compound, space group, case, method, remark, result
(001)-oriented α-cristobalite germania surface, -, 7.2 Å thin film, DFT (PBE), -, electron affinity 5.77 eV
PdPtGe, Pm, -, MACE-MPA-0 (machine-learned potential), -, formation energy -0.47 eV atom⁻¹
C40 tantalum digermanide, -, -, PBE+rVV10L, -, density of electronic states g(E) within roughly 0.4 eV on either side of the Fermi level 0.337 states/eV per atom
(110)-oriented ordered CdS₀.₅Se₀.₅ surface, P4/mmm, 8.3 Å thin film, r2SCAN+rVV10, doubtful: it includes the strain energy of another functional's geometry, surface energy σ 0.50 J/m2
ZrNb₃C₄, R3̄m, -, DFT (PBEsol), -, lattice parameter a 3.182 angstrom; lattice parameter c 31.20 angstrom; mass density 7.613 g/cm³; average nearest-neighbor distance 2.242 angstrom; closest atom–atom distance 2.232 angstrom
Sr2FeO4, -, "(001) film, about 12 Å thick (on the ordered crystal's own axes), with Mg for the outermost Sr", DFT (PBE), -, E_vac − E_F 4.66 eV
Ba2YTi3O8, P4/mmm, -, DFT (PBE), -, density of electronic states g(E) within roughly 0.4 eV on either side of the Fermi level 0.318 states/eV per atom
alpha-cristobalite SiO2, P41212, "neutral Cu interstitial, 24-atom cell", DFT (PBEsol), -, total spin magnetic moment of the cell 0.969 μB; largest on-site spin moment 0.284 μB
Mo₄SeS₅Te₂, -, atomically thin sheet, PET-OMAD-S (machine-learned potential), -, enthalpy of mixing from the two-dimensional end members Mo₂S₃Te and Mo₂Se₃Te of the same structure type 2.609 meV per atom
CdInS₂Br, C2/m, -, DFT (PBE), -, formation energy -0.66 eV atom⁻¹
cobalt ferrite, Fd3̄m, -, MACE-MPA-0 (machine-learned potential), -, average volume per atom 11.4 Å^3/atom
ordered Sn₀.₅Si₀.₅O₂, Cmmm, "+1.5% biaxial strain in the (010) plane, {110} in the parent tetragonal cell", DFT (PBEsol), -, lattice parameter a 6.374 angstrom; unit-cell parameter b 6.415 angstrom; lattice parameter c 3.001 angstrom
(010)-oriented Ga₃PAs₂ surface, Imm2, 17.8 Å thin film, PBE+D3, -, IP 4.97 eV
Sn2GeSSe5, Cm, "sheet, 3 layers", r2SCAN+D3(BJ), -, cleavage energy E_cl 0.33 J/m2
wurtzite MgO, P63mc, "neutral Cu interstitial, 36-atom cell, Mg-rich", PET-OMat-S (machine-learned potential), -, energy of formation 4.57 eV
Ni₂BiAsP₂, P2₁, -, DFT (PBEsol), -, mass density 8.028 g/cm³; average nearest-neighbor distance 2.318 angstrom; lattice parameter a 5.741 angstrom; unit-cell parameter b 5.802 angstrom; lattice parameter c 5.765 angstrom; angle between the a and c axes of the conventional cell 93.62 degrees
HfTi₂N₃, R32, -, DFT (PBEsol), -, average volume per atom 10.3 Å^3/atom
Ga₆Te₃SeS₂, -, atomically thin sheet, DFT (PBE), doubtful, electron affinity 4.50 eV
Li₈Na₄HgPb₃, Pm3̄m, -, PET-OMat-S (machine-learned potential), -, formation energy -0.26 eV atom⁻¹
BaMoS₄, I4₁/a, -, DFT (PBEsol), -, formation energy -0.99 eV atom⁻¹
Nb₃AsP₂, Cm, -, WC, doubtful: it includes the strain energy of another functional's geometry, formation energy -0.97 eV atom⁻¹
ordered W₀.₂₅Mo₀.₇₅Se₂, P6̄m2, "substitutional Nb on the Mo site (Nb_Mo) (site 1 of 2), site fraction 1/9", r2SCAN+D3(BJ), "doubtful: the moment doesn't fit the electron count, so bands are partly filled on this k-mesh", total spin magnetic moment of the cell 0.549 μB; largest on-site spin moment 0.143 μB
BiSb₃Te₆, Cm, "neutral missing Te atom (V_Te) (site 2 of 6), 30-atom cell, μ_i = μ_i(pure element)", r2SCAN+rVV10, doubtful: it includes the strain energy of another functional's geometry, energy of formation 1.44 eV
Bi₃Sb₃Se₄Te₅, -, "neutral Se on the Te site (Se_Te) (site 5 of 5) in a sheet, 30-site supercell", HSE06@PBE, doubtful, electron affinity 4.25 eV